hydrogen–osmium neutral-atom pair in isolation, lowest electronic state found, spin-unrestricted | scalar-relativistic r2SCAN | excess of α over β electrons at an interatomic distance of 0.07 Å 3 | excess of α over β electrons at an interatomic distance of 0.1 Å 3 | excess of α over β electrons at an interatomic distance of 0.125 Å 3 | excess of α over β electrons at an interatomic distance of 0.15 Å 3 | excess of α over β electrons at an interatomic distance of 0.2 Å 3 | excess of α over β electrons at an interatomic distance of 0.25 Å 3
an isolated pair of neutral Fe and Rb atoms, lowest electronic state found, spin-unrestricted | scalar-relativistic r2SCAN | excess of α over β electrons at an interatomic distance of 0.25 Å 1 | excess of α over β electrons at an interatomic distance of 0.3 Å 1 | excess of α over β electrons at an interatomic distance of 0.35 Å 1 | excess of α over β electrons at an interatomic distance of 0.4 Å 5 | excess of α over β electrons at an interatomic distance of 0.45 Å 5 | excess of α over β electrons at an interatomic distance of 0.5 Å 1
oxygen–tantalum neutral-atom pair in isolation, lowest electronic state found, spin-unrestricted | scalar-relativistic r2SCAN | excess of α over β electrons at an interatomic distance of 0.2 Å 1 | excess of α over β electrons at an interatomic distance of 0.25 Å 1 | excess of α over β electrons at an interatomic distance of 0.3 Å 1 | excess of α over β electrons at an interatomic distance of 0.35 Å 1 | excess of α over β electrons at an interatomic distance of 0.4 Å 1 | excess of α over β electrons at an interatomic distance of 0.45 Å 1
carbon–zinc neutral-atom pair in isolation, lowest electronic state found, spin-unrestricted | scalar-relativistic r2SCAN | excess of α over β electrons at an interatomic distance of 1.5 Å 2 | excess of α over β electrons at an interatomic distance of 1.6 Å 2
hydrogen–phosphorus neutral-atom pair in isolation, lowest electronic state found, spin-unrestricted | scalar-relativistic r2SCAN | excess of α over β electrons at an interatomic distance of 1.2 Å 2
an isolated pair of neutral Nb and Pd atoms, lowest electronic state found, spin-unrestricted | scalar-relativistic r2SCAN | excess of α over β electrons at an interatomic distance of 0.3 Å 1 | excess of α over β electrons at an interatomic distance of 0.35 Å 3 | excess of α over β electrons at an interatomic distance of 0.4 Å 1 | excess of α over β electrons at an interatomic distance of 0.5 Å 5 | excess of α over β electrons at an interatomic distance of 0.6 Å 5 | excess of α over β electrons at an interatomic distance of 0.7 Å 3
zinc–indium neutral-atom pair in isolation, lowest electronic state found, spin-unrestricted | scalar-relativistic r2SCAN | excess of α over β electrons at an interatomic distance of 1.3 Å 3 | excess of α over β electrons at an interatomic distance of 1.4 Å 3 | excess of α over β electrons at an interatomic distance of 1.5 Å 3 | excess of α over β electrons at an interatomic distance of 1.6 Å 1 | excess of α over β electrons at an interatomic distance of 1.8 Å 1 | excess of α over β electrons at an interatomic distance of 2 Å 1
chlorine–scandium neutral-atom pair in isolation, lowest electronic state found, spin-unrestricted | scalar-relativistic PBE0 (remark: unlike r2SCAN's) | excess of α over β electrons at an interatomic distance of 1.2 Å 0.00 | excess of α over β electrons at an interatomic distance of 2 Å 0.00
chlorine–nickel neutral-atom pair in isolation, lowest electronic state found, spin-unrestricted | scalar-relativistic Hartree-Fock (remark: unlike r2SCAN's) | excess of α over β electrons at an interatomic distance of 1.8 Å 3
beryllium–ruthenium neutral-atom pair in isolation, lowest electronic state found, spin-unrestricted | scalar-relativistic LDA (remark: unlike r2SCAN's) | excess of α over β electrons at an interatomic distance of 1.1 Å 0.00
an isolated pair of neutral Li and B atoms, lowest electronic state found, spin-unrestricted | scalar-relativistic r2SCAN | excess of α over β electrons at an interatomic distance of 0.6 Å 2 | excess of α over β electrons at an interatomic distance of 0.7 Å 2 | excess of α over β electrons at an interatomic distance of 0.8 Å 2 | excess of α over β electrons at an interatomic distance of 0.9 Å 2 | excess of α over β electrons at an interatomic distance of 1 Å 2 | excess of α over β electrons at an interatomic distance of 1.1 Å 2
an isolated pair of neutral Li and Cu atoms, lowest electronic state found, spin-unrestricted | scalar-relativistic r2SCAN | excess of α over β electrons at an interatomic distance of 0.7 Å 0.00 | excess of α over β electrons at an interatomic distance of 0.8 Å 0.00 | excess of α over β electrons at an interatomic distance of 0.9 Å 0.00 | excess of α over β electrons at an interatomic distance of 1 Å 0.00 | excess of α over β electrons at an interatomic distance of 1.1 Å 0.00 | excess of α over β electrons at an interatomic distance of 1.2 Å 0.00
an isolated pair of neutral Al and Ga atoms, lowest electronic state found, spin-unrestricted | scalar-relativistic Hartree-Fock (remark: unlike r2SCAN's) | excess of α over β electrons at an interatomic distance of 0.7 Å 2
argon–mercury neutral-atom pair in isolation, lowest electronic state found, spin-unrestricted | scalar-relativistic r2SCAN | excess of α over β electrons at an interatomic distance of 2.2 Å 0.00 | excess of α over β electrons at an interatomic distance of 2.4 Å 0.00 | excess of α over β electrons at an interatomic distance of 2.6 Å 0.00 | excess of α over β electrons at an interatomic distance of 2.8 Å 0.00 | excess of α over β electrons at an interatomic distance of 3 Å 0.00 | excess of α over β electrons at an interatomic distance of 3.25 Å 0.00
an isolated pair of neutral P and Mo atoms, lowest electronic state found, spin-unrestricted | scalar-relativistic r2SCAN | excess of α over β electrons at an interatomic distance of 1.8 Å 3
tin–osmium neutral-atom pair in isolation, lowest electronic state found, spin-unrestricted | scalar-relativistic MP2 (remark: unlike r2SCAN's) | excess of α over β electrons at an interatomic distance of 2 Å 0.00 | excess of α over β electrons at an interatomic distance of 2.2 Å 0.00